Computed values

intermetallic Y2Pt3InAl4 in P-4m2 / r2SCAN / average Bader volume per Y atom 16.1 Å^3 / average Bader volume per Pt atom 33.9 Å^3 / average Bader volume per In atom 23.8 Å^3 / average Bader volume per Al atom 8.3 Å^3
Tb3NTe3 in P2_1/c / r2SCAN+rVV10 / shear modulus μ 23.5 GPa / elastic modulus 61.6 GPa / Poisson's ratio ν 0.31 / crystallographic density D_x 7.35 g cm⁻³ / K 54.3 GPa / universal anisotropy factor A_U 0.55
ScZr4S8 (scandium zirconium sulfide) in R-3m / r2SCAN / Re(ε) at 633 nm 4.1 / dielectric loss factor ε″ at 633 nm wavelength 2.3
intermetallic CaScRh2 in P4/mmm / r2SCAN (remark: metallic, and in good metals electrons carry most of the heat) / Wiedemann–Franz estimate of κ_e at T = 300 K 210 W/(m K) / Pugh's ratio B/G 2.42 / longitudinal acoustic velocity 4.86 km s⁻¹ / S-wave velocity V_S 2.51 km s⁻¹ / average speed of sound 2.81 km s⁻¹ / θ_D 319 K / lower limit of lattice thermal conductivity 0.80 W/(m K)
Na2AmAtO6 in R-3 / HSE06 / calculated band-gap energy 1.41 eV
C36H34O2 in P-1 / r2SCAN+rVV10 / E_hull 159 meV atom⁻¹ / energy of cohesion 5.10 eV/atom / crystallographic density D_x 1.32 g cm⁻³
Ba2BiSb in Amm2 / r2SCAN+rVV10 / shortest Sb–Sb bond length 2.91 angstrom / shortest Bi–Bi bond length 3.09 angstrom / distance between the nearest barium and antimony atoms 3.48 angstrom / distance between the nearest barium and bismuth atoms 3.55 angstrom
C11H8BrN3O in P-1 / HSE06 / calculated band-gap energy 3.39 eV
intermetallic Pd2CuAu in R-3m / r2SCAN / formation energy from the elements -0.07 eV/atom
Sr3Fe2TiO9 (strontium iron titanium oxide) in P-3m1 / r2SCAN+U / plasma frequency 1.37 eV / root mean square (RMS) electron velocity on the Fermi surface 3.32 ×10⁵ m/s / product of electrical resistivity ρ and carrier mean free path λ 100 ×10⁻¹⁶ Ω m² / smallest principal plasma frequency 1.28 eV / maximum Drude plasma frequency 1.41 eV / resistivity–mean free path product along the best axis 94.6 ×10⁻¹⁶ Ω m²
La5Sc4Ge4 (lanthanum scandium germanide) in I4/m / r2SCAN / formation energy from the elements -0.71 eV/atom
Ca2Ir2Ga3Al in Cm / r2SCAN / plasma frequency 4.66 eV / root mean square (RMS) electron velocity on the Fermi surface 5.85 ×10⁵ m/s / product of electrical resistivity ρ and carrier mean free path λ 14.2 ×10⁻¹⁶ Ω m² / smallest principal plasma frequency 2.63 eV / maximum Drude plasma frequency 5.45 eV / resistivity–mean free path product along the best axis 10.5 ×10⁻¹⁶ Ω m²